Relaxed structures from a DFT study of interstitial O near the interface of amorphous Al2O3 on amorphous In3GaZn2O8

They can include metastable forms and reference structures, such as a clean host or a free molecule. Learned potentials proposed many of the starting structures, and made any amorphous part.

A periodic cell (Al52Ga10In30O159Zn20), relaxed in r2SCAN:
271
Lattice="11 0 0 0 11 0 0 0 26.1985" pbc="T T T"
O 7.604 9.337 0.225
O 0.354 10.096 0.21
In 8.349 3.473 0.315
In 2.561 3.84 0.619
O 5.591 7.077 0.571
Zn 3.322 0.439 0.922
Zn 7.037 0.062 0.987
O 9.23 5.186 1.01
Ga 5.762 5.267 1.139
In 3.52 7.476 1.136
In 9.453 9.101 1.099
O 6.056 3.352 1.221
O 1.363 7.76 1.186
In 0.097 6.063 1.441
O 3.864 5.258 1.474
Zn 0.082 2.524 1.571
O 9.219 2.252 1.73
O 3.24 9.717 1.782
O 3.229 2.173 1.988
Zn 1.308 9.684 1.996
O 1.013 4.089 2.278
O 9.454 7.5 2.438
O 5.828 0.124 2.528
O 0.858 0.873 2.539
O 8.783 10.569 2.499
In 5.331 2.16 2.747
Zn 8.457 5.738 2.711
O 6.538 5.726 2.824
O 3.964 7.323 3.194
Ga 10.282 0.198 3.396
Ga 2.295 1.629 3.525
Zn 8.847 2.792 3.529
Zn 4.112 5.209 3.461
O 0.167 9.523 3.627
In 4.277 9.532 3.604
O 0.577 6.588 3.659
O 7.153 2.01 3.939
O 9.432 4.554 4.039
O 4.716 3.539 4.193
Ga 10.172 7.778 4.158
In 7.236 10.755 4.218
O 3.466 0.418 4.315
In 0.633 4.508 4.332
Zn 2.327 7.178 4.312
O 6.127 8.978 4.293
O 10.002 1.525 4.587
In 6.405 6.942 4.616
O 1.72 2.657 4.929
O 2.66 5.342 4.853
O 8.531 7.181 5.054
O 2.92 8.78 5.24
Zn 1.15 9.566 5.357
In 6.286 2.926 5.62
O 8.785 10.198 5.618
O 6.835 5.043 5.717
O 10.833 8.171 5.928
O 6.29 0.559 6.006
Zn 4.263 0.571 6.069
In 8.944 5.03 6.087
In 3.096 3.964 6.256
O 0.106 4.897 6.33
O 5.125 6.965 6.305
In 9.158 1.085 6.471
Zn 1.163 1.627 6.543
O 4.48 2.447 6.624
O 8.115 2.985 6.742
In 8.854 8.449 6.882
O 1.164 10.702 6.874
Zn 0.373 6.625 7.077
In 3.869 8.31 7.143
Zn 5.839 5.513 7.346
O 10.595 2.033 7.525
O 4.269 10.352 7.63
O 9.353 6.468 7.68
O 2.102 2.867 7.765
O 1.779 7.798 7.883
O 7.144 8.774 8.037
In 6.411 10.791 8.003
O 4.145 4.761 8.11
Ga 0.921 9.502 8.217
O 8.347 0.576 8.374
In 3.986 2.577 8.716
In 7.772 2.79 8.845
O 10.165 9.19 8.806
O 5.934 1.74 8.907
O 6.817 4.836 8.929
In 0.366 3.059 9.112
Zn 8.618 5.622 9.263
O 4.35 8.084 9.273
O 9.43 3.875 9.707
Zn 2.292 7.524 9.823
O 1.79 9.69 9.848
In 3.926 10.152 9.881
O 3.228 1.121 10.022
In 6.553 8.218 9.975
In 4.834 5.206 10.078
In 9.264 0.074 10.152
O 6.047 10.27 10.218
Ga 10.162 8.064 10.343
O 10.822 1.382 10.396
O 1.84 3.748 10.396
O 8.502 7.224 10.422
O 0.538 6.921 10.62
Zn 1.458 0.461 10.672
O 4.638 3.255 10.734
Zn 5.961 1.623 10.912
O 7.951 1.665 10.866
O 3.207 6.316 11.065
O 6.02 6.504 11.168
O 9.859 9.529 11.521
Ga 2.999 2.735 11.562
In 9.247 2.937 11.831
In 1.437 5.312 11.841
O 3.72 9.543 12.012
Zn 7.886 6.365 12.133
O 2.087 1.286 12.331
In 4.485 7.493 12.293
O 10.848 4.006 12.408
O 7.946 4.508 12.571
O 6.256 8.596 12.634
O 5.287 1.244 12.679
O 2.889 4.066 12.848
Zn 5.516 10.364 12.765
O 10 1.397 13.298
Ga 9.916 8.961 13.292
O 8.698 7.557 13.487
Ga 0.817 1.431 13.604
In 2.443 9.468 13.638
O 0.617 8.369 13.726
O 0.917 5.651 14.024
O 3.396 7.526 14
Al 10.954 4.214 14.133
Ga 5.875 2.06 14.188
O 5.676 3.905 14.232
Al 7.532 4.206 14.259
Zn 3.846 4.504 14.342
O 7.684 2.406 14.468
In 7.125 8.503 14.555
O 1.288 10.938 14.576
O 0.912 2.872 14.74
O 6.339 10.445 14.652
O 9.399 9.913 14.815
Al 0.745 7.082 14.943
O 9.43 4.493 14.981
In 9.126 1.068 15.205
O 7.273 5.696 15.331
O 3.049 9.38 15.714
Al 3.632 7.63 15.841
O 5.228 1.563 15.907
O 4.037 5.756 15.892
Al 8.966 5.949 15.926
O 10.199 7.239 15.851
O 5.611 7.672 15.917
O 1.912 6.88 16.222
Al 6.129 0.054 16.266
O 2.986 3.512 16.285
Al 9.752 8.944 16.298
Al 1.798 10.512 16.26
Al 5.763 5.839 16.365
Al 1.21 2.629 16.494
O 8.066 8.458 16.608
O 10.372 2.046 16.696
Al 2.362 5.181 16.678
O 7.808 0.384 16.786
O 2.041 1.128 16.875
Al 4.525 2.86 16.934
O 0.27 9.707 16.938
O 0.624 4.298 17.057
O 5.726 4.167 17.203
Al 9.765 3.558 17.42
O 5.482 9.844 17.377
O 8.876 5.137 17.499
Al 6.522 8.268 17.466
O 8.025 2.863 17.841
O 3.852 7.751 17.843
O 6.612 6.397 17.943
Al 7.258 4.445 18.091
O 2.575 10.249 18.223
Al 7.901 1.204 18.345
Al 4.078 9.403 18.334
O 4.198 2.013 18.43
O 2.531 5.293 18.434
Al 2.534 1.124 18.695
Al 0.82 9.602 18.672
O 1.411 2.554 18.811
Al 2.699 6.957 18.914
Al 1.089 4.361 19.072
O 6.458 0.58 19.181
O 10.174 3.481 19.216
O 1.313 7.982 19.151
O 6.804 8.541 19.224
O 10.142 9.072 19.278
O 9.312 0.876 19.372
Al 10.875 1.838 19.548
O 0.014 5.734 19.476
O 0.756 0.181 19.579
Al 7.203 6.814 19.666
O 7.487 4.742 19.849
Al 5.059 1.534 19.935
Al 10.656 7.427 19.924
Al 9.413 5.031 20.01
O 8.905 6.808 20.066
O 4.516 9.374 20.132
Al 6.375 9.985 20.29
Al 9.492 10.347 20.263
O 3.343 0.885 20.387
O 3.43 6.786 20.504
O 5.921 6.4 20.846
O 5.906 2.832 20.905
O 1.824 4.294 20.87
O 7.979 10.172 21.053
O 0.427 1.891 21.286
Al 6.102 4.641 21.26
Al 4.81 7.769 21.263
O 5.544 0.368 21.414
Al 0.933 0.174 21.483
Al 3.77 10.49 21.471
Al 2.948 5.481 21.575
O 0.171 7.403 21.631
O 2.074 9.813 21.555
O 9.775 4.636 21.713
O 10.399 10.374 21.758
O 6.164 8.784 21.928
Al 1.406 3.066 22.077
O 4.346 4.526 22.106
Al 6.4 1.73 22.265
Al 1.719 8.131 22.396
Al 0.176 5.724 22.538
O 3.638 8.225 22.585
Al 7.617 9.446 22.611
O 8.101 2.114 22.715
O 7.171 4.748 22.747
O 1.951 6.29 22.776
Al 8.723 3.837 22.895
O 2.791 2.373 22.995
O 0.717 4.043 23.302
O 3.953 10.854 23.319
O 0.995 0.403 23.437
Al 4.116 3.445 23.51
O 9.026 8.803 23.465
Al 10.478 9.956 23.455
O 7.064 10.898 23.598
O 5.548 2.39 23.69
Al 2.639 0.843 23.907
O 0.783 8.781 23.879
O 10.173 5.92 23.971
O 4.993 6.229 24.013
Al 6.579 5.644 24.176
Al 4.124 7.687 24.186
Al 5.422 10.489 24.214
Al 8.294 1.158 24.259
O 9.292 3.504 24.547
Al 9.328 7.32 24.47
O 9.78 0.254 24.574
O 5.465 8.808 24.654
O 7.615 6.965 24.792
Al 10.984 4.089 24.888
O 4.008 3.583 25.276
Al 0.446 0.693 25.359
O 2.845 7.971 25.36
O 6.624 4.486 25.489
O 2.256 0.698 25.573
Al 5.729 2.804 25.591
Al 1.044 8.403 25.646
O 7.383 1.73 25.673
O 0.341 2.443 25.802
Al 6.611 8.073 25.779
O 10.287 7.781 25.864
O 5.386 10.988 25.911
O 1.032 5.039 25.974
O 4.821 1.308 26.159

A periodic cell (Al52Ga10In30O159Zn20), relaxed in r2SCAN:
271
Lattice="11 0 0 0 11 0 0 0 26.1985" pbc="T T T"
O 7.522 9.432 0.227
O 0.331 10.003 0.211
In 8.351 3.443 0.357
O 5.548 7.129 0.628
Zn 6.894 0.196 0.737
In 2.586 3.749 0.663
Zn 3.503 0.325 0.872
O 9.211 5.156 1.056
Ga 5.775 5.256 1.095
In 3.474 7.409 1.145
In 9.38 9.08 1.085
O 6.04 3.229 1.187
O 1.311 7.684 1.206
In 0.086 5.976 1.447
O 3.886 5.197 1.465
Zn 0.112 2.367 1.596
O 9.243 2.191 1.719
O 3.265 9.624 1.776
O 3.289 2.05 1.956
Zn 1.32 9.665 1.966
O 1.035 3.966 2.285
O 5.855 0.112 2.392
O 9.442 7.478 2.431
O 0.893 0.76 2.579
O 8.859 10.489 2.584
Zn 8.457 5.71 2.749
In 5.358 2.118 2.779
O 6.527 5.65 2.808
O 3.947 7.241 3.21
Ga 10.334 0.084 3.497
Ga 2.346 1.534 3.507
Zn 8.891 2.714 3.521
Zn 4.149 5.169 3.457
In 4.271 9.431 3.606
O 0.562 6.492 3.656
O 0.242 9.424 3.653
O 7.181 1.954 3.94
O 9.44 4.485 4.044
Ga 10.192 7.729 4.138
In 7.269 10.701 4.135
O 4.727 3.494 4.214
O 6.151 8.933 4.229
O 3.549 0.352 4.296
In 0.644 4.416 4.337
Zn 2.307 7.102 4.315
O 10.058 1.485 4.61
In 6.418 6.897 4.602
O 2.662 5.271 4.842
O 1.771 2.569 4.913
O 8.541 7.123 5.038
O 2.939 8.699 5.249
Zn 1.177 9.486 5.387
In 6.321 2.869 5.627
O 8.828 10.155 5.59
O 6.846 4.991 5.707
O 10.845 8.098 5.926
O 6.34 0.496 5.983
Zn 4.312 0.51 6.06
In 8.958 4.99 6.081
In 3.139 3.886 6.218
O 0.113 4.83 6.338
O 5.166 6.94 6.304
In 9.162 1.037 6.471
Zn 1.18 1.574 6.536
O 4.519 2.382 6.631
O 8.14 2.946 6.75
In 8.874 8.409 6.862
O 1.21 10.648 6.876
Zn 0.387 6.563 7.08
In 3.882 8.258 7.148
Zn 5.859 5.472 7.337
O 10.619 1.949 7.541
O 4.298 10.305 7.625
O 2.121 2.831 7.748
O 9.363 6.429 7.675
O 1.786 7.754 7.891
O 7.165 8.742 8.013
In 6.431 10.759 7.997
O 4.165 4.725 8.099
Ga 0.934 9.465 8.225
O 8.355 0.548 8.382
In 3.999 2.555 8.714
In 7.781 2.767 8.847
O 10.178 9.166 8.808
O 5.946 1.711 8.912
O 6.829 4.816 8.936
In 0.382 3.03 9.095
Zn 8.632 5.602 9.267
O 4.364 8.044 9.268
O 9.446 3.852 9.701
Zn 2.292 7.508 9.832
In 6.562 8.182 9.94
O 1.811 9.662 9.851
In 3.946 10.126 9.87
O 3.25 1.095 10.016
In 4.836 5.205 10.07
In 9.281 0.072 10.16
O 6.065 10.227 10.211
O 10.847 1.366 10.404
O 1.841 3.74 10.391
O 8.508 7.208 10.422
Ga 10.162 8.056 10.351
O 0.538 6.913 10.632
Zn 1.484 0.445 10.66
O 4.64 3.251 10.731
Zn 5.963 1.622 10.91
O 7.956 1.664 10.867
O 3.211 6.311 11.076
O 6.017 6.505 11.172
O 9.859 9.524 11.527
Ga 3.004 2.743 11.562
In 9.236 2.955 11.827
In 1.433 5.309 11.838
O 3.725 9.552 12.012
Zn 7.878 6.392 12.148
O 2.098 1.288 12.325
In 4.482 7.498 12.302
O 10.84 4.018 12.411
O 7.952 4.531 12.58
O 5.293 1.248 12.674
O 6.246 8.589 12.673
O 2.887 4.073 12.848
Zn 5.521 10.365 12.766
O 9.985 1.405 13.28
Ga 9.916 8.978 13.305
O 8.701 7.575 13.502
Ga 0.802 1.454 13.568
In 2.443 9.499 13.64
O 0.618 8.396 13.737
O 0.904 5.675 14.027
O 3.387 7.577 14.011
Al 10.943 4.239 14.134
Ga 5.879 2.079 14.175
O 5.673 3.926 14.229
Al 7.525 4.233 14.266
Zn 3.836 4.51 14.351
O 7.685 2.432 14.463
In 7.132 8.535 14.575
O 1.26 10.963 14.559
O 0.908 2.888 14.713
O 6.347 10.484 14.655
O 9.393 9.93 14.83
Al 0.732 7.106 14.949
O 9.429 4.514 15.004
In 9.118 1.083 15.193
O 7.273 5.739 15.328
Al 3.611 7.66 15.847
O 3.014 9.415 15.757
O 5.232 1.606 15.903
O 4.033 5.794 15.886
Al 8.964 5.981 15.934
O 10.19 7.278 15.868
O 5.595 7.72 15.925
O 1.899 6.896 16.227
Al 1.749 10.553 16.24
Al 6.127 0.098 16.266
O 2.998 3.545 16.255
Al 9.738 8.98 16.335
Al 5.761 5.895 16.358
Al 1.201 2.643 16.458
O 8.045 8.51 16.634
O 10.37 2.062 16.67
Al 2.353 5.198 16.676
O 7.804 0.425 16.788
O 2.093 1.165 16.831
Al 4.556 2.93 16.907
O 0.634 4.299 17.042
O 0.257 9.766 16.959
O 5.743 4.231 17.178
Al 9.765 3.58 17.401
O 5.446 9.897 17.368
O 8.886 5.177 17.513
Al 6.49 8.317 17.478
O 8.014 2.921 17.828
O 3.824 7.79 17.84
O 6.6 6.454 17.946
Al 7.252 4.507 18.096
Al 7.88 1.266 18.335
Al 4.035 9.446 18.3
O 2.537 10.336 18.319
O 4.24 2.143 18.436
O 2.528 5.295 18.432
Al 2.639 1.238 18.615
Al 0.792 9.631 18.71
O 1.393 2.515 18.817
Al 2.682 6.966 18.904
O 6.408 0.652 19.127
Al 1.089 4.349 19.089
O 1.302 7.995 19.125
O 10.189 3.498 19.188
O 6.71 8.596 19.241
O 10.108 9.059 19.242
O 9.228 0.956 19.419
O 0.031 5.745 19.468
Al 10.847 1.851 19.6
O 0.512 0.12 19.704
Al 7.199 6.882 19.664
O 7.456 4.837 19.848
Al 10.641 7.437 19.898
Al 5.092 1.643 19.984
Al 9.408 5.055 19.971
O 8.905 6.834 20.023
O 4.498 9.421 20.141
Al 6.371 10.145 20.249
Al 9.565 10.396 20.233
O 3.374 0.93 20.309
O 3.445 6.803 20.48
O 5.91 3.003 20.882
O 1.855 4.258 20.872
O 5.979 6.561 20.946
O 8 10.031 20.929
Al 3.443 10.425 21.214
O 0.439 1.913 21.323
Al 6.125 4.777 21.317
Al 4.772 7.839 21.308
O 5.763 0.564 21.447
O 1.846 9.712 21.419
Al 0.808 0.189 21.635
O 9.807 4.606 21.633
Al 2.919 5.509 21.562
O 0.091 7.409 21.622
O 10.251 10.437 21.881
Al 1.463 3.046 22.125
O 4.35 4.648 22.134
O 6.025 9.007 22.18
Al 6.505 1.983 22.256
Al 1.629 8.088 22.39
Al 0.081 5.7 22.501
Al 7.71 9.484 22.547
O 3.538 8.12 22.601
O 1.838 6.246 22.744
O 8.194 2.257 22.75
O 7.213 4.888 22.802
O 3.814 10.677 22.883
O 2.878 2.394 23.032
Al 8.84 4.075 23.038
O 0.669 4.009 23.323
O 1.149 0.429 23.445
Al 4.143 3.537 23.533
O 8.99 8.712 23.451
Al 10.385 9.842 23.511
Al 5.432 10.301 23.56
O 7.207 10.862 23.591
O 5.704 2.721 23.663
O 9.819 5.833 23.764
Al 2.905 0.772 23.949
O 0.748 8.754 23.887
O 4.924 6.239 24.137
Al 8.379 1.173 24.203
Al 6.527 5.689 24.247
Al 4.046 7.707 24.237
Al 9.2 7.257 24.477
O 9.85 0.22 24.573
O 4.703 0.613 24.663
O 9.378 3.437 24.659
O 5.281 8.946 24.739
O 7.493 7.052 24.859
Al 0.108 3.805 24.96
Al 0.576 0.559 25.297
O 4.008 3.474 25.315
O 2.747 7.885 25.381
O 2.34 0.486 25.588
O 7.438 1.719 25.626
Al 5.735 2.763 25.571
O 6.623 4.551 25.588
Al 0.985 8.339 25.667
O 0.501 2.28 25.843
O 10.226 7.707 25.823
Al 6.476 8.188 25.798
O 5.079 0.993 26.019
O 1.016 4.928 25.982

A periodic cell (Al52Ga10In30O159Zn20, charge +1, net moment 1 μB), relaxed in r2SCAN:
271
Lattice="11 0 0 0 11 0 0 0 26.1985" pbc="T T T"
O 0.862 4.838 0.024
O 0.31 10.068 0.201
O 7.525 9.434 0.253
In 8.234 3.514 0.388
O 5.492 7.075 0.562
Zn 6.905 0.208 0.778
Zn 3.617 0.272 0.754
In 2.465 3.665 0.849
Ga 5.688 5.205 1.051
O 9.076 5.221 1.05
In 3.441 7.407 1.101
O 1.305 7.772 1.149
In 9.399 9.179 1.069
O 6.009 3.172 1.18
In 10.877 6.233 1.292
O 3.812 5.155 1.464
Zn 0.007 2.132 1.621
O 9.152 2.225 1.693
O 3.283 9.612 1.724
O 3.345 1.899 1.919
Zn 1.342 9.73 1.981
O 5.871 0.067 2.422
O 9.389 7.523 2.385
O 1.221 3.367 2.557
O 8.867 10.527 2.598
O 0.849 0.616 2.674
In 5.311 2.072 2.803
O 6.446 5.628 2.787
Zn 8.385 5.691 2.792
O 3.908 7.232 3.175
Ga 2.265 1.626 3.461
Zn 8.873 2.671 3.518
Zn 4.133 5.175 3.462
O 0.523 6.387 3.517
In 4.224 9.454 3.583
O 0.231 9.309 3.662
Ga 10.294 10.952 3.684
O 7.146 1.952 3.945
O 9.419 4.455 4.032
Ga 10.187 7.658 4.09
In 7.243 10.659 4.094
O 4.675 3.488 4.228
Zn 2.257 7.064 4.248
O 3.566 0.401 4.269
In 0.617 4.354 4.332
O 6.082 8.931 4.296
In 6.362 6.885 4.587
O 10.038 1.482 4.654
O 2.599 5.246 4.848
O 1.779 2.501 5.033
O 8.516 7.075 4.975
O 2.891 8.671 5.211
Zn 1.139 9.417 5.42
O 8.93 10.103 5.453
In 6.306 2.889 5.618
O 6.83 4.979 5.697
O 10.845 7.969 5.883
Zn 4.36 0.49 6.014
O 6.496 0.51 6.024
In 8.934 4.979 6.063
In 3.128 3.829 6.204
O 5.095 6.86 6.263
In 8.989 0.992 6.411
O 0.085 4.745 6.355
Zn 1.164 1.519 6.586
O 4.536 2.339 6.645
O 8.148 2.959 6.761
In 8.902 8.365 6.815
O 1.027 10.624 6.883
Zn 0.389 6.491 7.097
In 3.863 8.233 7.092
Zn 5.836 5.446 7.334
O 10.52 2.068 7.485
O 4.325 10.273 7.554
O 9.354 6.388 7.655
O 2.09 2.772 7.801
O 1.765 7.73 7.868
O 7.173 8.707 7.906
In 6.44 10.733 8.02
O 4.149 4.669 8.088
Ga 0.907 9.433 8.256
O 8.393 0.53 8.37
In 4.016 2.513 8.722
O 10.153 9.108 8.787
O 5.982 1.694 8.939
In 7.794 2.768 8.866
O 6.826 4.808 8.923
In 0.412 3.126 9.144
O 4.388 7.986 9.187
Zn 8.636 5.582 9.268
O 9.463 3.84 9.718
Zn 2.268 7.485 9.812
In 6.571 8.102 9.827
O 1.844 9.603 9.84
In 3.993 10.037 9.856
O 3.359 1.002 9.984
O 10.985 1.201 9.983
In 4.788 5.207 10.058
In 9.289 0.066 10.179
O 6.12 10.143 10.151
O 1.87 3.81 10.417
O 8.494 7.191 10.403
Ga 10.144 8.039 10.351
Zn 1.594 0.438 10.608
O 0.51 6.881 10.605
O 4.628 3.248 10.732
Zn 5.955 1.606 10.922
O 7.998 1.663 10.87
O 3.198 6.336 11.068
O 6 6.505 11.134
O 9.874 9.524 11.51
Ga 3.012 2.83 11.615
In 1.416 5.358 11.882
In 9.137 2.994 11.956
O 3.755 9.539 12.002
O 2.057 1.365 12.247
Zn 7.835 6.462 12.163
In 4.5 7.478 12.318
O 10.834 3.986 12.414
O 7.903 4.594 12.592
O 5.319 1.231 12.679
O 6.254 8.558 12.71
Zn 5.523 10.34 12.813
O 2.909 4.147 12.884
O 10.019 1.374 13.235
Ga 9.933 8.999 13.303
O 8.718 7.601 13.497
Ga 0.831 1.462 13.582
In 2.471 9.479 13.643
O 0.634 8.41 13.72
O 0.868 5.703 13.996
O 3.393 7.54 14.01
Al 10.947 4.244 14.145
Ga 5.905 2.062 14.19
O 5.679 3.906 14.249
Al 7.507 4.26 14.283
O 7.732 2.44 14.369
Zn 3.853 4.51 14.418
In 7.146 8.539 14.598
O 1.352 10.994 14.554
O 0.928 2.903 14.714
O 6.363 10.498 14.665
O 9.424 9.959 14.82
Al 0.747 7.124 14.944
O 9.42 4.528 14.991
In 9.145 1.1 15.194
O 7.269 5.752 15.34
O 3.066 9.419 15.71
O 5.261 1.614 15.919
O 4.051 5.81 15.925
Al 8.969 6.004 15.931
O 10.204 7.292 15.852
Al 3.638 7.671 15.863
O 5.617 7.728 15.942
O 1.914 6.914 16.215
Al 6.146 0.101 16.289
O 3.013 3.566 16.272
Al 9.772 8.998 16.318
Al 1.831 10.566 16.269
Al 5.77 5.907 16.403
Al 1.226 2.678 16.479
O 8.08 8.516 16.619
O 10.385 2.1 16.659
Al 2.368 5.229 16.706
O 7.832 0.438 16.776
O 2.059 1.188 16.876
O 0.289 9.769 16.935
Al 4.549 2.911 16.952
O 0.644 4.35 17.013
O 5.744 4.227 17.216
Al 9.779 3.615 17.389
O 5.485 9.892 17.385
O 8.889 5.198 17.503
Al 6.534 8.333 17.484
O 8.042 2.922 17.805
O 3.841 7.802 17.854
O 6.629 6.466 17.959
Al 7.276 4.498 18.102
O 2.582 10.307 18.212
Al 7.913 1.27 18.336
O 4.21 2.084 18.449
Al 4.08 9.454 18.351
O 2.531 5.35 18.461
Al 2.544 1.188 18.716
Al 0.827 9.68 18.682
O 1.427 2.626 18.817
Al 2.694 7.021 18.941
Al 1.088 4.419 19.096
O 6.465 0.654 19.154
O 10.194 3.544 19.178
O 1.311 8.054 19.162
O 6.836 8.627 19.23
O 10.137 9.147 19.271
O 9.318 0.939 19.364
O 0.021 5.809 19.441
Al 10.88 1.904 19.548
O 0.772 0.263 19.575
Al 7.215 6.904 19.673
O 7.508 4.781 19.855
Al 10.65 7.494 19.913
Al 5.077 1.601 19.965
Al 9.428 5.087 19.974
O 8.914 6.861 20.052
O 4.524 9.424 20.133
Al 6.363 10.063 20.284
Al 9.465 10.41 20.262
O 3.356 0.934 20.392
O 3.408 6.874 20.541
O 5.942 6.476 20.832
O 1.768 4.382 20.925
O 5.93 2.881 20.964
O 7.959 10.26 21.074
O 0.398 1.968 21.289
Al 6.154 4.712 21.252
Al 4.816 7.811 21.322
O 5.567 0.429 21.387
Al 0.925 0.26 21.5
O 2.042 9.888 21.537
Al 3.77 10.526 21.479
O 9.85 4.659 21.647
Al 2.911 5.57 21.597
O 0.126 7.484 21.635
O 10.385 10.449 21.752
O 4.372 4.641 21.986
O 6.133 8.855 21.973
Al 1.333 3.15 22.118
Al 6.49 1.738 22.304
Al 1.682 8.219 22.373
Al 0.107 5.795 22.541
O 3.584 8.367 22.574
Al 7.525 9.607 22.648
O 8.155 2.311 22.707
O 7.172 4.869 22.804
O 1.88 6.361 22.797
O 2.78 2.455 22.941
Al 8.814 4.116 22.99
Al 4.162 3.492 23.283
O 3.982 10.96 23.288
O 1.033 0.522 23.42
O 0.647 4.084 23.411
Al 10.369 9.963 23.416
O 8.915 8.877 23.482
O 7.019 0.101 23.584
O 5.538 2.452 23.694
O 9.794 5.897 23.776
Al 2.68 0.938 23.887
O 5.03 6.528 23.863
O 0.717 8.864 23.866
Al 8.516 1.473 24.248
Al 6.482 5.73 24.212
Al 4.098 7.917 24.184
Al 5.393 10.774 24.342
Al 9.176 7.359 24.434
O 9.813 0.294 24.543
O 9.335 3.358 24.626
O 3.817 4.341 24.803
O 5.338 9.084 24.842
O 7.506 7.05 24.888
Al 0.064 3.789 25.025
Al 0.542 0.561 25.292
O 2.775 7.996 25.334
O 2.35 0.51 25.534
O 3.85 3.022 25.544
O 6.48 4.53 25.534
O 7.45 1.77 25.647
Al 5.709 2.559 25.59
Al 1.01 8.447 25.615
O 5.199 0.733 25.827
O 10.234 7.748 25.807
Al 6.494 8.166 25.836
O 0.464 2.252 25.878
